First-principles data

a mean-field microkinetic model on rev-vdW-DF2 (worse than guessing on published processes) run on thermal ALD of Ir on Ir(111) from Ir(acetylacetonate)(CO)2, followed by H2O, doses: 10 Pa for 2 s then 100 Pa for 10 s, with 5 s purges, acac: acetylacetonate (remark: this model missed its lab check; the model has no sink for the precursor's carbon, so any that stays limits growth; self-limited growth) finished: net Ir GPC at 300 °C = 3.7 atoms/nm²